Simulation summary

Compound, Case, Theory, Remark, Isotropic ⁵⁹Co hyperfine coupling a [MHz], Axial ⁵⁹Co hyperfine coupling b (A∥ = a + 2b) [MHz]
silicon (Si), "Co interstitial (Co_{i}), charge +1, spin 1, about Td symmetry, nucleus: Co with 10 Si at 2.42 to 2.74 Å, part of the defect and with the most spin", DD-PBE0 on HSE06 geometries, "transition-metal guests' couplings missed their lab check; the orbital term is left out, and may be large", -108, 0.00
baddeleyite-type hafnium oxide, "Co-on-Hf substitution (CoHf), charge +1, spin 1, about C1 symmetry, nucleus: Co with 6 O at 1.83 to 2.06 Å, part of the defect and with the most spin", hybrid DFT (HSE06), "transition-metal guests' couplings missed their lab check; a lower, rearranged state exists; the ground state is unsure; the orbital term is left out, and may be large", -66.5, 59.4